At the r²SCAN+rVV10 level, calcium bromide chloride (CaBrCl) (P3m1, trigonal) shows a quadrupole coupling size (Br) of 7.64 MHz, a highest NQR line (Br) of 3.82 MHz, a field gradient Vzz (Cl) of -2.44 ×10²¹ V/m², a field gradient's asymmetry (Cl) of 0.00, a quadrupole coupling size (Cl) of 4.82 MHz and a highest NQR line (Cl) of 2.41 MHz.
According to DFT-r2SCAN, CrNi14Zn (P4/mmm, tetragonal) has an energy of formation of -0.01 eV/atom.
According to DFT-r2SCAN, ScMg3In4 (I4/mmm, tetragonal) has a volume of 22.3 Å³/atom.
At the DFT-r2SCAN level, Ta2Nb5Ni6 (R-3m, rhombohedral) shows an energy of formation of -0.23 eV/atom.
At the r²SCAN+rVV10 level, As2S3O12 (P2_1/c, monoclinic) shows an electrons per atom (filled shells, O 2p) of 4.8 and a band centre from the valence band top (filled shells, O 2p) of -2.92 eV.
According to DFT-r2SCAN, La4N2Se2S (C2/m, monoclinic) has a mean electron mass of 0.98 m_e.
According to DFT-r2SCAN, D019 WCo3 (P6_3/mmc, hexagonal) has a mean Bader charge (W) of 0.71 e and a mean Bader charge (Co) of -0.24 e.
At the DFT-r2SCAN level, LaMgNi (Pmma, orthorhombic) shows a states at the Fermi level of 0.69 per eV per atom.
According to DFT-r2SCAN, Y8PtIn3 (P63mc) has a net moment of 0.00 μB/atom.
At the DFT-r2SCAN level, Sc4AuIn3 (P4/mmm, tetragonal) shows a unscreened plasma energy of free electrons of 3.79 eV, a least unscreened plasma energy over polarisations of 3.63 eV, a lowest plasmon of 12.59 eV, a sunlight absorbed by an opaque piece of 46 %, a daylight through a 10 nm film of 27 % and a width of hyperbolic range of 0.00 eV.
At the DFT-r2SCAN level, MgRuZn6 (C2/m) shows a calculated band gap of 0.00 eV.
At the DFT-r2SCAN level, HfPt9Al2 (P4/mmm, tetragonal) shows a mean Bader basin volume (Hf) of 11.1 Å³, a mean Bader basin volume (Pt) of 17.8 Å³ and a mean Bader basin volume (Al) of 5.4 Å³.
At the r²SCAN+U level, ZnMn3Nb2O9 (P3c1) shows an energy above hull of 11 meV/atom and a density of 5.37 g/cm³.
According to DFT-r2SCAN, Li2CaNpS4 (I-4m2, tetragonal) has a mean electron mass of 6.30 m_e.
According to DFT-r2SCAN, Ca3GaO (Pm-3m, cubic) has a mean Bader basin volume (Ca) of 14.8 Å³, a mean Bader basin volume (Ga) of 48.2 Å³ and a mean Bader basin volume (O) of 15.9 Å³.
At the DFT-r2SCAN level, MgAuSb (F-43m, cubic) shows a mean Bader charge (Mg) of 1.64 e, a mean Bader charge (Au) of -1.43 e and a mean Bader charge (Sb) of -0.21 e.